Within PBEsol on HSE06 geometries, Hf on In's site next to Li on Zn's site in InGaZnO4 (space group P2/m) (Ga and Zn ordered in rows, charge +1, spin 1/2, on the In site with 6 O at a mean 2.19 Å, about C1 symmetry, nucleus: Ga with 5 O at 1.86 to 2.11 Å, 1.97 Å from the atom with the most spin, the higher in isotropic coupling's size of 2 such) (remark: the isotropic part lacks core polarization) is found to have a ⁶⁹Ga isotropic hyperfine coupling of -49.5 MHz and a Ga-69 dipolar hyperfine constant A$_{dip}$ (A∥ = A$_{iso}$ + 2A_dip) of -0.71 MHz. the reaction Co(acac)2* → Co(acac)* + acac* on Al/Co-terminated CoAl(110) (acac: acetylacetonate) was studied in harmonic transition-state theory on rev-vdW-DF2 (remark: this method missed its lab check on barriers; the program warned about an electronic state), where its log10 k$_{f}$(200 °C) in s⁻¹ equals 0.2, its log10 k$_{f}$(300 °C) in s⁻¹ equals 2.8, its log10 k$_{f}$(400 °C) in s⁻¹ equals 4.6 and its common logarithm of the rate constant of the back reaction in s⁻¹ per site, at 300 °C and unit coverages equals -1.5. Within HSE06 on r2SCAN geometries, an O atom (bonded to 4 Zn; 3.00 Å from the defect) at interstitial H (charge -1; as a hydroxyl; nearest metals Zn at 2.2 Å, Zn at 2.4 Å, Zn at 2.4 Å, Zn at 2.5 Å and Zn at 2.6 Å) in a-GaZnO (Ga:Zn = 1:2) (remark: such values missed their lab check; a learned potential made the glass; metals trap two of the electrons, and in HSE06 such forms are almost never as stable as charge +1; includes a lasting rearrangement of the glass) is found to have a C_Q (e²qQ/h) of ¹⁷O of -1.73 MHz. the oxidation of the Si–Ge bond in SiH(OH)$_{2}$-GeH$_{3}$ (a cluster model of SiGe) by aqueous H$_{2}$O$_{2}$ in the presence of HF (stepwise oxidation mechanism, with 3 additional explicit waters, etchant as a preformed complex at 1 M) was studied in LC-ωPBE-D3(BJ)/SMD//B3LYP-D4 (remark: this method missed its lab check; ωB97M-V's barriers for Ge and SiGe are far above those from measured etch rates), where its Gibbs energy of activation at 25 °C taken as the largest increase from the reactants or any preceding minimum equals 102.2 kJ/mol and its base-10 logarithm of the per-bond Eyring rate in s⁻¹ at 25 °C and a pre-associated etchant concentration of 1 mol L⁻¹ equals -5.1. Within r2SCAN+rVV10, NMe3 adsorbed on bare monoclinic HfO2(-111) (not dissociated, surface concentration 0.76E14 cm-2) is found to have a slab deformation energy of 0.33 eV, an E$_{def}$(adsorbate) of 0.07 eV, an interaction energy of the deformed adsorbate and surface of -1.94 eV and a nonlocal correlation contribution to the adsorption energy (dispersion) of -0.46 eV. Within hybrid DFT (HSE06), Y on Hf's site next to Y on Hf's site in HfSiO4 (space group I41/amd) (charge 0, spin 1, about C2h symmetry, nucleus: Si with 4 O at 1.59 to 1.68 Å, 1.68 Å from the atom with the most spin, mean of 2 alike) (remark: the isotropic part lacks core polarization) is found to have a ²⁹Si isotropic hf coupling (A$_{xx}$ + A$_{yy}$ + A$_{zz}$)/3 of 14.5 MHz and an anisotropic HF interaction constant b for ²⁹Si (defined by A∥ = a + 2b) of -0.61 MHz. Interstitial N diffusion in Al1 C1 Ta2 (space group P6$_{3}$/mmc, #194) (top of the 3D migration barrier, 6-fold Ta-coordinated N, host C off-lattice) was studied in DFT (r2SCAN), where its ħω_min of the three N normal modes (frozen host) equals 64 meV, its energy quantum of the second-highest of the three localised nitrogen vibrations with the host held fixed equals 66 meV and its highest vibrational mode energy ħω of N (host atoms fixed) equals 80 meV. O$_{2}$ on the fully Ge–H terminated Ge(111) surface (coverage 0.80 per nm², reacted: O2H (with H from the surface, on Ge)) was studied in RPBE-D3//r2SCAN+rVV10 (remark: not checked against measurements; other products may be lower), where its reactive adsorption energy relative to the gas-phase molecule (negative = exothermic) equals -1.39 eV. A pair made of an Y-for-Al substitution and a Mg-for-Al substitution in aluminium nitride (charge 0, spin 1/2, about Cs symmetry, nucleus: Al with 4 N at 1.87 to 1.90 Å, 4.52 Å from the atom with the most spin, mean of 2 alike) was studied in PBEsol on HSE06 geometries (remark: the isotropic part lacks core polarization), where its ²⁷Al isotropic hyperfine coupling constant equals -0.40 MHz and its ²⁷Al dipolar hyperfine coupling b (A$_{∥}$ = a$_{iso}$ + 2b) equals 1.31 MHz. Within HSE06 on r2SCAN geometries, an In atom (bonded to 5 O; 2.62 Å from the defect) at two interstitial H from a split H2 (charge 0; as one H on metal and a hydroxyl; the metals nearest to either H are Zn at 1.8 Å, In at 2.0 Å, Zn at 2.5 Å, In at 2.6 Å and In at 2.6 Å) in a-InZnO (In:Zn = 2:1) (remark: such values missed their lab check, which had only other elements; a learned potential made the glass) is found to have a QCC C_Q for In-115 of 193 MHz. Within binary-encounter-Bethe (BEB) theory on G0W0 levels//ωB97X-D3(BJ), gaseous Si2HCl5 (name: pentachlorodisilane) (remark: not checked against measurements) is found to have an electron-impact ionisation rate coefficient for Maxwellian electrons at kT = 2 eV of 3.4e-16 m³/s, an electron-impact ionisation rate coefficient for Maxwellian electrons at kT = 3 eV of 3.6e-15 m³/s, an electron-impact ionisation rate coefficient for Maxwellian electrons at kT = 5 eV of 2.8e-14 m³/s and an electron-impact ionisation rate coefficient for Maxwellian electrons at kT = 10 eV of 1.6e-13 m³/s. Within HSE06 on r2SCAN geometries, an O atom (bonded to 4 In; 3.77 Å from the defect) at two interstitial H from a split H2 (charge 0; as one H on metal and a hydroxyl; the metals nearest to either H are In at 1.7 Å, In at 2.7 Å, In at 2.8 Å, In at 2.9 Å and In at 3.2 Å) in amorphous In$_{2}$O$_{3}$ (remark: such values missed their lab check; a learned potential made the glass; includes a lasting rearrangement of the glass) is found to have a C_Q (e²qQ/h) of ¹⁷O of -1.86 MHz. Within hybrid DFT (HSE06), Zr on Sc's site next to Zr on Sc's site in cubic Sc2O3 (space group Ia-3) (in its lowest form at each charge) (remark: the pair may not be bound; not checked against measurements) is found to have a hydrostatic strain-induced shift in formation energy for charge state q = +2 at ΔV/V = -1.5%, with E$_{F}$ at the valence band maximum of 74 meV, a hydrostatic strain-induced shift in formation energy for charge state q = +2 at ΔV/V = +1.5%, with E$_{F}$ at the valence band maximum of -69 meV, a change in defect formation energy at -2% biaxial strain in the (001) plane, most favorable orientation, charge state +2, Fermi level at the VBM of 242 meV, a change in defect formation energy at +2% biaxial strain in the (001) plane, most favorable orientation, charge state +2, Fermi level at the VBM of 75 meV, a formation energy at -1% strain under [110] uniaxial stress relative to the unstrained crystal, charge state +2, energetically most favourable orientation, Fermi level at the valence band maximum of 48 meV and a formation energy at +1% strain under [110] uniaxial stress relative to the unstrained crystal, charge state +2, energetically most favourable orientation, Fermi level at the valence band maximum of 14 meV. Within LDA on r2SCAN+rVV10 geometries, a shorted capacitor of wurtzite Al0.67Sc0.33N (0001) between Ta-ended TaN(111) electrodes (8 cation planes thick, ordered alloy with zigzag chains of the rarer cation, rock-salt TaN strained to fit the film, abrupt single-domain model, polarized from bottom to top, with one N vacancy in the outermost layer at the top interface, one per 55 Å², neutral cell) (remark: not checked against measurements; the electrode is strained by up to 5.4%; an electrode reconstructed) is found to have a vacancy creation energy referred to N$_{2}$ at 0 K, with no correction of 3.61 eV. Within r2SCAN+rVV10, polar Pca2₁ HfO$_{2}$ with cation-site fractions of 6.25% Al and 6.25% Ta ((001) film, -2% biaxial strain, Hf$_{28}$Al$_{2}$Ta$_{2}$O$_{64}$ SQS cell, homogeneous polarization switching via Pbcm with O crossing the cation planes) (remark: not checked against measurements) is found to have a polarisation switching barrier of 142.1 meV per formula unit, an E$_{reversed}$ − E$_{initial}$ (dopants fixed in place) of 0.5 meV per formula unit and a c-axis spontaneous polarization, half the polarization change on switching of 71.3 μC cm⁻². Within r2SCAN on HSE06 geometries, a vanadium-for-Ti substitution in rutile titanium(IV) oxide (space group P4$_{2}$/mnm, #136) (charge -1, spin 1, about D2h symmetry, nucleus: O with 2 Ti at 1.89 to 1.92 Å and 1 V at 2.01 Å, 2.01 Å from the atom with the most spin, mean of 4 alike) (remark: in a test radical the isotropic part was over 25% off the all-electron value) is found to have an a$_{iso}$(¹⁷O) of 1.72 MHz and a ¹⁷O anisotropic HFCC A$_{aniso}$ (A∥ = A$_{iso}$ + 2A_aniso) of -1.03 MHz.